- chalcopyrite silver aluminum diselenide: optPBE-vdW formation energy from the elements -0.7 eV per atom